DFT results

r²SCAN predicts that neutral antisite Se on the S sublattice (Se(S)) (next to 4 Cd) in Cd4HgS2Se3 (P1, No. 1) (pure-element reservoirs, 30-atom supercell) has an E_f of 0.12 eV.

HSE06 gives a neutral Mg monovacancy (V(Mg)) (next to 4 Ga and 5 Mg) in BaMg3Ga2 (P-1, No. 2) (pure-element reservoirs, 36-atom supercell) (remark: doubtful: it includes the strain energy of another functional's geometry) an E_f of 1.48 eV.

PET-OMat-S (machine-learned potential) gives the neutral Si self-interstitial (Si(i)) in silicon ditelluride (C2/c, No. 15) (36-atom cell, Te-rich growth conditions) (remark: doubtful: it includes the strain energy of another functional's geometry) an E_f of 1.41 eV.

r²SCAN gives neutral H in an interstitial position (H(i)) in Ir2RhGa4 (I4/mmm, No. 139) (pure-element reservoirs, 28-atom supercell) an E_f of 0.56 eV.

SevenNet-l3i5 (machine-learned potential) predicts that a neutral Rb monovacancy (V(Rb)) in Rb2PdF3Br (Amm2, No. 38) (pure-element reservoirs, 28-atom supercell) has an E_f of 3.46 eV.

PET-OMat-S (machine-learned potential) gives a neutral Al vacancy (site 1 of 5) in In3Al5N6P2 (P3m1) (64-atom cell, from the pure elements) an E_f of 4.86 eV.

PBEsol predicts that neutral antisite Sn on the Ge sublattice (Sn(Ge)) (site 5 of 6) in ordered Sn0.25Ge0.75 (P3m1, No. 156) (32-atom cell, Sn-rich growth conditions) has an E_f of 0.17 eV.

LDA gives a neutral La monovacancy (V(La)) in LaCo2B2 (I4/mmm, No. 139) (pure-element reservoirs, 25-atom supercell) (remark: doubtful: it includes the strain energy of another functional's geometry) an E_f of 3.98 eV.